Calculated properties

- monoclinic Al2 Cu2 Se1 Te3 [No. 5]: r2SCAN+rVV10 mass per unit volume 5.22 g/cm^3, E$_{hull}$ (compound itself excluded from the hull) 13 meV atom⁻¹, cohesive energy per atom 3.70 eV/atom
- triclinic Mo6 S8 Zr1 [No. 2]: r2SCAN meta-GGA mass per unit volume 5.34 g/cm^3, E$_{hull}$ (compound itself excluded from the hull) -36 meV atom⁻¹, cohesive energy per atom 5.19 eV/atom
- half-Heusler MgAuSn: r2SCAN meta-GGA mass per unit volume 8.46 g/cm^3, E$_{hull}$ (compound itself excluded from the hull) -66 meV atom⁻¹, cohesive energy per atom 3.27 eV/atom, total DOS at the Fermi energy 0.33 per eV per atom
- orthorhombic F2 In1 Nb1 O2 [No. 29]: r2SCAN+rVV10 mass per unit volume 4.99 g/cm^3, E$_{hull}$ (compound itself excluded from the hull) 49 meV atom⁻¹, cohesive energy per atom 5.47 eV/atom
- monoclinic Al3 Au1 K2 Te6 [No. 15]: r2SCAN meta-GGA mass per unit volume 4.56 g/cm^3, E$_{hull}$ (compound itself excluded from the hull) 6 meV atom⁻¹, cohesive energy per atom 3.23 eV/atom
- rhombohedral B8 Hg1 Ti5 [No. 166]: r2SCAN meta-GGA mass per unit volume 6.25 g/cm^3, E$_{hull}$ (compound itself excluded from the hull) 4 meV atom⁻¹, cohesive energy per atom 6.21 eV/atom, total DOS at the Fermi energy 0.23 per eV per atom
- monoclinic O8 Ti5 [No. 12]: r2SCAN meta-GGA mass per unit volume 4.43 g/cm^3, E$_{hull}$ (compound itself excluded from the hull) 27 meV atom⁻¹, cohesive energy per atom 6.73 eV/atom, total DOS at the Fermi energy 0.29 per eV per atom
- LiLaCu2O4 [I4/mmm]: r2SCAN+U mass per unit volume 5.83 g/cm^3, E$_{hull}$ (compound itself excluded from the hull) 128 meV atom⁻¹